PBE+D3(BJ) gives Ta substituting for Ti in TiSnS2Se2 (P3m1, no. 156) (1 in 4) a computed E_gap (HOMO-LUMO) of 0.000 eV.

revPBE+D3(BJ) predicts that P substituting for N (site 1 of 4) in ordered In0.25Ga0.75N (P3m1, no. 156) (1 in 16) has a computed E_gap (HOMO-LUMO) of 0.000 eV.